Computed values

F/Al(110) with 26.7 F atoms nm⁻² adsorbed on the originally clean surface, removal of one surface atom as Al(g), 0.90 nm² surface cell by r2SCAN+rVV10 (remark: not checked against measurements; a rebuilt layer, which a real surface needn't reach; an upper bound) -> energy cost of removal at the easiest site found, with any ligands abstracted from the surface 4.74 eV